Calculated properties

Compound  Space group  Case  Functional  Result
Mg2Sc6O  Fm-3m  -  r2SCAN  heat of formation -0.7 eV per atom
Mg3GaN  Pm-3m  -  SevenNet-l3i5 (machine-learned potential)  mean atomic volume 16 Å³/atom
SrCuSn2Si  I4mm  -  PBEsol  elastic stiffness constant C33 107.6 GPa; elastic stiffness constant C44 41.58 GPa; Poisson's ratio (Hill) 0.302; longitudinal wave speed c_L in a polycrystal 4.134 km/s; transverse wave speed c_T in a polycrystalline solid 2.201 km/s; θ_D from elastic constants 259.7 K
KScTe2  P63/mmc  -  r2SCAN  mean atomic volume 33 Å³/atom
Hf2SnSb3  P-4m2  ε_biax = +2.25% in the (100) plane  AM05  electronic DOS in a window of about ±0.2 eV centered on the Fermi energy 0.390 states/eV per atom
Ti10CdIn  C2/m  uniaxial strain ∥ [100]: -1%  HSE12  calculated band gap 0.0 eV
PbCd4Te2Se3  Cm  -  HSE06  calculated band gap 2.0 eV
Rb2Ag2TiSe4  C222  -  r2SCAN+D3(BJ)  mean atomic volume 28 Å³/atom
Cu2HgPbSSe3  Cm  -  LDA  electronic DOS in a window of about ±0.2 eV centered on the Fermi energy 0.287 states/eV per atom
ZnHgC4N4Se3S  P1  -  r2SCAN  mean atomic volume 22 Å³/atom
PtAlSi  P4/nmm  -  r2SCAN  ρ_calc 8.479 g/cc; average nearest-neighbour interatomic distance 2.497 angstrom; lattice parameter a 4.148 angstrom; cell parameter along the c axis 5.694 angstrom; average distance from the Al site to its 10 nearest neighbors 2.774 angstrom
InGa3Sb2As2  R3m  -  r2SCAN  mean atomic volume 27 Å³/atom
cubic perovskite SrSiO3  -  -  AFQMC  cohesive energy (E_coh) 5.986 eV per atom
LiY2AuO2Te2  P-4m2  uniaxial strain ∥ [100]: +2.4%  HISS  mean atomic volume 20 Å³/atom
beta-NaFeO2-type ZnGeN2  -  ε_biax = +1.5% in the (001) plane  r2SCAN  maximum first-shell Ge–neighbour separation r_max 1.881 angstrom; ε_⊥ (normal to the (001) plane) -0.727 %
SnReS4  Cm  -  r2SCAN+rVV10  lowest optical-branch frequency at the BZ center (negative for an imaginary mode) 78.13 cm^-1